- tetragonal calcium gold gallium germanide Ca2Au4GaGe3 (space group P-4m2), under 8 GPa: AM05 volume 18.7 Å³/atom
- monoclinic Pd-Au-Cu-Sn compound Pd4AuCuSn4 (space group Pm), ε_[010] = +3.6%, uniaxial: HSE06 volume 19.1 Å³/atom
- orthorhombic hafnium zirconium nickel silicide Hf2ZrNi4Si4 (space group Immm), ε_[001] = +2%, uniaxial: HSE06 volume 14.1 Å³/atom
- tetragonal hafnium vanadium oxide Hf3VO8 (space group P-4m2): MACE-MPA-0 (machine-learned potential) volume 10.9 Å³/atom
- monoclinic ordered Ba0.5Ca0.5Al2O4 (space group Pm), (100) biaxial strain, ε = -2.25%: SCAN volume 10.9 Å³/atom
- rhombohedral In2Ga5P3As4 (space group R3m), under 3 GPa: r²SCAN volume 22.4 Å³/atom
- trigonal Au-In-Sn-Bi compound AuIn2SnBi (space group P3m1), (0001) biaxial strain, ε = -1.5%: SCAN+rVV10 volume 26.2 Å³/atom
- monoclinic ordered Sn0.5Ge0.1Si0.4 (space group Cm): GGA-PBEsol volume 27.0 Å³/atom